First-principles data

Within PBEsol on rescaled r²SCAN geometries, a freestanding nanowire (growth direction [100], diameter 0.87 nm) of Ag (elemental silver) (Fm-3m) (14 atoms per period) is found to have a density of states at the Fermi level of 0.442 states/(eV atom).
O_i in a-In2O3 (mean of the values at the individual sites) was studied in HISS (remark: a learned potential made the glass; not checked against measurements, and a related check on crystals missed), where its transition level below conduction band (0/-2) equals 0.91 eV and its transition level above valence band (0/-2) equals 1.99 eV.
Within harmonic transition-state theory on r²SCAN+rVV10//rev-vdW-DF2, the reaction Ru(cymene)(chd)* → Ru(chd)* + cymene* on Ru(10-15) (chd: 1,3-cyclohexadiene, cymene: p-cymene) (remark: the same calculation in rev-vdW-DF2 missed its lab check on barriers; the barrier may be far too high, as the path may not begin at the reactant's lowest pose) is found to have a log10 of the forward rate constant in s⁻¹ (200 °C) of 2.4, a log10 of the forward rate constant in s⁻¹ (300 °C) of 4.2, a log10 of the forward rate constant in s⁻¹ (400 °C) of 5.4, a log10 of the backward rate constant in s⁻¹ (300 °C, per site at unit coverages) of -2.0 and a log10 of the reaction probability per collision from the gas (300 °C) of 0.0.
Zirconium replacing silicon paired with a hydrogen interstitial defect (Zr_{Si}–H_{i}) in alpha-quartz silicon dioxide (charge 0, spin 1/2, about C1 symmetry, nucleus: Zr with 4 O at 1.93 to 2.19 Å, part of the defect and with the most spin) was studied in DFT-HSE06 (remark: not checked against measurements; this charge is never the stable one; the sign means little, as η is near 1), where its quadrupole coupling eQVzz/h of ⁹¹Zr equals 46.2 MHz and its field-gradient asymmetry η equals 1.
Silicon replacing selenium (Si_{Se}) in wurtzite cadmium(II) selenide was studied in DD-RSH-CAM, where its distance from the Si atom to its nearest neighbour, Cd (charge -1) equals 2.52 Å and its displacement of the Si atom from the lattice site (charge -1) equals 0.07 Å.
An O atom (bonded to 1 In and 2 Ga; to 1 In, 1 Ga and 1 Zn without the defect; 2.66 Å from the defect) at an O vacancy holding two H (charge 0; as two H on metals; the missing O was bonded to 2 In and 2 Zn; nearest metals Zn at 1.9 Å, In at 2.2 Å, Zn at 2.5 Å, In at 2.5 Å and Zn at 3.0 Å) in amorphous InGaZnO_x (In/Ga/Zn molar ratio 3/1/1) was studied in DFT-r2SCAN (remark: such values missed their lab check; a learned potential made the glass), where its quadrupole coupling C_Q of ¹⁷O equals 5.59 MHz and its field-gradient asymmetry η equals 0.38.
An O atom (bonded to 1 Ga and 3 Zn at 1.93 to 2.04 Å) in amorphous In-Ga-Zn oxide (In:Ga:Zn = 1:1:2) (defect-free, quenched sample 2) was studied in HSE06 on r²SCAN geometries (remark: such values missed their lab check; a learned potential made the glass), where its quadrupole coupling C_Q of ¹⁷O equals 2.62 MHz.
Within PBE0-D3(BJ)/SMD//B3LYP-D4, the aqueous-phase peroxyacetic acid oxidation of the Ge-H bond in a GeH(SiH3)F-H cluster representing SiGe (3 additional explicit water molecules, 1 M etchant, single-step oxidation, alternative to the lowest pathway found) (remark: this method missed its lab check; ωB97M-V's barriers for Ge and SiGe are far above those from measured etch rates) is found to have a Gibbs energy barrier at 25 °C (largest rise from the reactants or any minimum reached first) of 102.9 kJ/mol.